Nb3AsP2 (Cm, no. 8), Cm site ordering, fraction of unlike pairs = 42% by DFT (LDA) (remark: doubtful: it includes the strain energy of another functional's geometry) → total energy with respect to the Cm configuration with 25% unlike-atom pairs 3.669 meV per atom